Simulation summary

substitutional Nb impurity at a lattice site 4.7 Å beneath the (111) surface of Al by rev-vdW-DF2 => signed vertical distance of Nb above the clean slab's top atoms -4.77 Å, distance of Nb from the ideal lattice position 0.07 Å, Nb–Al NN distance 2.82 Å, Bader charge on Nb -0.27 e, maximum host-atom displacement 0.08 Å